DFT results

Within r2SCAN ΔSCF on r2SCAN+rVV10 geometries, a surface Ti atom (bonded to 5 N, and to C of the adsorbate; 0.1 Å below the adsorbate-free surface's top heavy atom) beside intact adsorbed CF2 on clean TiN(100) (adsorption density 0.86 nm⁻²) (remark: its lab check passed, but had no case like this; its calibration, in a metal, may not carry over) is found to have a Ti 2p3/2 core-level binding energy relative to EF (calibrated against one experimental peak) of 454.84 eV.
A surface Ti atom (bonded to 5 O, and to O of the adsorbate; 0.7 Å below the adsorbate-free surface's top heavy atom) beside intact adsorbed H2O on pristine (101) facet of anatase TiO2 (adsorption density 0.86 nm⁻²) was studied in PBEsol ΔSCF on r2SCAN+rVV10 geometries (remark: its calibration, in a metal, may not carry over; less sure for a transition metal in a compound), where its binding energy Eb of the titanium 2p3/2 level with respect to the vacuum level of the surface without adsorbates (calibrated to one measured line) equals 463.05 eV.